Q: What does DFT-PBEsol give for the HfMoSi(0 0 1) surface (Pnma) (t$_{film}$ = 12.2 Å)?
A: The γ$_{surf}$ is 2.66 J/m².